Simulation summary

According to DFT (r2SCAN), NdPdGe2 (Cmcm) has a second-order elastic constant C11 of 129 GPa, a second-order elastic constant C12 of 88.7 GPa, a second-order elastic constant C13 of 63.0 GPa, a second-order elastic constant C22 of 158 GPa, a second-order elastic constant C23 of 87.7 GPa and a second-order elastic constant C33 of 153 GPa. At the DFT (r2SCAN) level, Cu₃MoO₃F₃ (R3) (remark: elastically unstable) shows a second-order elastic constant C11 of 123 GPa, a second-order elastic constant C12 of 119 GPa, a second-order elastic constant C13 of 33.5 GPa, a second-order elastic constant C33 of 61.0 GPa, a second-order elastic constant C44 of 1.6 GPa and a second-order elastic constant C14 of -0.3 GPa. At the DFT (r2SCAN) level, La₂AuSi₂ (C2/m) shows a second-order elastic constant C46 of -9.8 GPa. At the DFT (r2SCAN) level, RbC₆O₂Br₄ (P2₁2₁2₁) shows a second-order elastic constant C44 of 5.4 GPa, a second-order elastic constant C55 of 3.3 GPa and a second-order elastic constant C66 of 4.0 GPa. According to DFT (r2SCAN), Sc₄Ir₂In₅ (P2/m) has a second-order elastic constant C46 of 4.8 GPa. At the r2SCAN+U level, MgMn2GaO6 (P1) shows a second-order elastic constant C44 of 84.0 GPa, a second-order elastic constant C55 of 72.2 GPa, a second-order elastic constant C66 of 100 GPa, a second-order elastic constant C14 of -3.6 GPa, a second-order elastic constant C15 of 1.1 GPa and a second-order elastic constant C16 of 12.8 GPa. At the r2SCAN+U level, ZnFeAlO4 (Imma) shows a second-order elastic constant C11 of 337 GPa, a second-order elastic constant C12 of 94.1 GPa, a second-order elastic constant C13 of 164 GPa, a second-order elastic constant C22 of 330 GPa, a second-order elastic constant C23 of 149 GPa and a second-order elastic constant C33 of 286 GPa. According to DFT (r2SCAN), Fe₂Ga₉ (P2₁/c) has a second-order elastic constant C46 of 2.9 GPa. At the DFT (r2SCAN) level, Mg₄Ir₂SnSi (P6̄m2) shows a second-order elastic constant C11 of 226 GPa, a second-order elastic constant C12 of 125 GPa, a second-order elastic constant C13 of 48.2 GPa, a second-order elastic constant C33 of 146 GPa and a second-order elastic constant C44 of 56.7 GPa. At the DFT (r2SCAN) level, Ca₂RhCu₃ (R3̄m) shows a second-order elastic constant C11 of 134 GPa, a second-order elastic constant C12 of 64.6 GPa, a second-order elastic constant C13 of 64.7 GPa, a second-order elastic constant C33 of 154 GPa, a second-order elastic constant C44 of 40.7 GPa and a second-order elastic constant C14 of 10.2 GPa. According to r2SCAN+rVV10, BaInSb (Pnma) has a second-order elastic constant C44 of 14.5 GPa, a second-order elastic constant C55 of 18.0 GPa and a second-order elastic constant C66 of 28.6 GPa. According to r2SCAN+rVV10, Ba₂Au₂SbAs (P6̄m2) has a second-order elastic constant C11 of 123 GPa, a second-order elastic constant C12 of 52.3 GPa, a second-order elastic constant C13 of 28.1 GPa, a second-order elastic constant C33 of 73.4 GPa and a second-order elastic constant C44 of 28.8 GPa. According to DFT (r2SCAN), Ca2Au3Ga (Cm) has a second-order elastic constant C44 of 19.6 GPa, a second-order elastic constant C55 of 25.3 GPa, a second-order elastic constant C66 of 25.5 GPa, a second-order elastic constant C15 of 7.5 GPa, a second-order elastic constant C25 of 17.9 GPa and a second-order elastic constant C35 of 6.5 GPa. At the DFT (r2SCAN) level, Ru₂SiB₂ (I4/mmm) shows a second-order elastic constant C11 of 531 GPa, a second-order elastic constant C12 of 150 GPa, a second-order elastic constant C13 of 173 GPa, a second-order elastic constant C33 of 674 GPa, a second-order elastic constant C44 of 188 GPa and a second-order elastic constant C66 of 114 GPa. At the r2SCAN+U level, HoCoB₅O₁₀ (P2₁/c) shows a second-order elastic constant C46 of -16.5 GPa. At the DFT (r2SCAN) level, HfTiO4 (I41/a) (remark: elastically unstable) shows a second-order elastic constant C16 of 58.7 GPa. According to r2SCAN+rVV10, C₉H₁₀N₄O₃ (P1̄) has a second-order elastic constant C44 of 4.5 GPa, a second-order elastic constant C55 of 10.3 GPa, a second-order elastic constant C66 of 7.6 GPa, a second-order elastic constant C14 of 1.6 GPa, a second-order elastic constant C15 of -3.0 GPa and a second-order elastic constant C16 of -1.5 GPa. At the DFT (r2SCAN) level, BiInO₃ (bismuth indate) (Pnma) shows a second-order elastic constant C44 of 71.5 GPa, a second-order elastic constant C55 of 49.6 GPa and a second-order elastic constant C66 of 71.0 GPa. According to DFT (r2SCAN), SrLa5 (P4/mmm) has a second-order elastic constant C11 of 46.4 GPa, a second-order elastic constant C12 of -2.9 GPa, a second-order elastic constant C13 of 13.4 GPa, a second-order elastic constant C33 of 38.1 GPa, a second-order elastic constant C44 of 16.5 GPa and a second-order elastic constant C66 of 8.6 GPa. At the DFT (r2SCAN) level, Sc₃FeAg (P2₁/m) shows a second-order elastic constant C44 of 39.5 GPa, a second-order elastic constant C55 of 19.4 GPa, a second-order elastic constant C66 of 28.7 GPa, a second-order elastic constant C15 of -6.9 GPa, a second-order elastic constant C25 of 1.0 GPa and a second-order elastic constant C35 of 4.3 GPa. At the DFT (r2SCAN) level, Sc₂MgZr₃ (Cmcm) shows a second-order elastic constant C11 of 93.7 GPa, a second-order elastic constant C12 of 56.4 GPa, a second-order elastic constant C13 of 57.8 GPa, a second-order elastic constant C22 of 87.3 GPa, a second-order elastic constant C23 of 55.6 GPa and a second-order elastic constant C33 of 88.9 GPa. According to DFT (r2SCAN), BiB₃S₆ (P1) has a second-order elastic constant C11 of 84.1 GPa, a second-order elastic constant C12 of 27.1 GPa, a second-order elastic constant C13 of 28.8 GPa, a second-order elastic constant C22 of 124 GPa, a second-order elastic constant C23 of 4.3 GPa and a second-order elastic constant C33 of 86.9 GPa. At the r2SCAN+U level, weberite Na₂NiCrF₇ shows a second-order elastic constant C11 of 129 GPa, a second-order elastic constant C12 of 51.2 GPa, a second-order elastic constant C13 of 32.8 GPa, a second-order elastic constant C22 of 114 GPa, a second-order elastic constant C23 of 46.9 GPa and a second-order elastic constant C33 of 108 GPa. At the DFT (r2SCAN) level, CsN3O4 (Pca21) shows a second-order elastic constant C44 of 3.3 GPa, a second-order elastic constant C55 of 7.9 GPa and a second-order elastic constant C66 of 4.4 GPa. At the DFT (r2SCAN) level, RhRuF₆ (R3̄) shows a second-order elastic constant C15 of -1.1 GPa. At the r2SCAN+U level, Li₄CrSbO₆ (C2) shows a second-order elastic constant C11 of 268 GPa, a second-order elastic constant C12 of 71.7 GPa, a second-order elastic constant C13 of 32.3 GPa, a second-order elastic constant C22 of 268 GPa, a second-order elastic constant C23 of 31.1 GPa and a second-order elastic constant C33 of 203 GPa. According to r2SCAN+rVV10, C14H18Cl4MoN2 (C2/m) has a second-order elastic constant C46 of -1.3 GPa. At the DFT (r2SCAN) level, Ba₂AgBiO₆ (C2/m) shows a second-order elastic constant C46 of -14.2 GPa. According to DFT (r2SCAN), Cs2TiP4O13 (P-1) has a second-order elastic constant C11 of 82.8 GPa, a second-order elastic constant C12 of 12.7 GPa, a second-order elastic constant C13 of 19.2 GPa, a second-order elastic constant C22 of 70.0 GPa, a second-order elastic constant C23 of 5.5 GPa and a second-order elastic constant C33 of 42.8 GPa. At the DFT (r2SCAN) level, Ti6FePd (C2/m) shows a second-order elastic constant C46 of -15.8 GPa. According to DFT (r2SCAN), Sc₂Rh₅SiB₂ (P4/mbm) has a second-order elastic constant C11 of 377 GPa, a second-order elastic constant C12 of 155 GPa, a second-order elastic constant C13 of 157 GPa, a second-order elastic constant C33 of 343 GPa, a second-order elastic constant C44 of 99.4 GPa and a second-order elastic constant C66 of 139 GPa. At the r2SCAN+U level, CrPO₄ (chromium orthophosphate) (Pnma) shows a second-order elastic constant C44 of 71.3 GPa, a second-order elastic constant C55 of 64.4 GPa and a second-order elastic constant C66 of 76.4 GPa.